Computed values

We ran r2SCAN+D4 on hexagonal yttrium fluorosulfide and found that its ΔE<sub>f</sub> is -3.34 eV atom⁻¹.